Calculated properties

formula & case & method & remark & core-level Hf 4f7/2 binding-energy shift (relative to the substrate's own line) [eV] \\
\hline
fluorinated (001)-oriented m-HfO$_{2}$ slab with 7.6 bridge-bonded F atoms per nm² & surface Hf atom (bonded to 2 F and 3 O, and to 2 F of the adsorbate; 0.8 Å below the adsorbate-free surface's top heavy atom) beside reacted F2 (split into 2 × F (on Hf)), adsorption density 0.95 nm⁻² & PBEsol ΔSCF on r²SCAN+rVV10 geometries & its lab check passed, but had no case like this; one of several forms of this termination; the surface is metastable, as it has a lower form; other products may be lower; less sure for a transition metal in a compound & 0.73 \\